r2SCAN+rVV10 run on Sr3Ga2P4 in C2/c finished: crystallographic density D_x = 3.94 g/cm3, signed distance to the hull of all other phases (positive above) = -15 meV/atom, cohesive energy = 3.96 eV/atom; vs measured: density = 3.931 g/cm³ (monoclinic, single crystal, 200 K, X-ray density)
r2SCAN run on Cs3Co2S5 in C2/m, anion: S finished: hydrolysis reaction energy ΔE for H2S generation = -0.52 eV per H₂O
r2SCAN run on TiTa2VC4 in I4/mmm finished: volume = 10 Å^3/atom
r2SCAN run on NbSe2Br2 in C2/m finished: crystallographic density D_x = 4.97 g/cm3, signed distance to the hull of all other phases (positive above) = -9 meV/atom, cohesive energy = 3.74 eV/atom
a fit to the RPA's screening (on r2SCAN's bands) run on Zn4CsP3 in P4/mmm finished: range-separation parameter of the model dielectric function = 1.25 Å⁻¹
PBEsol run on TiZr5O2 in P222_1 finished: ΔE_f = -1.5 eV/atom
HSE06 run on Zn2Cd2RbSb3 in R-3m finished: calculated direct band gap = 0.73 eV
r2SCAN run on EuLaRbF6 in P-6 (remark: the magnetic order is undecided) finished: magnetic moment = 0.8 μB/atom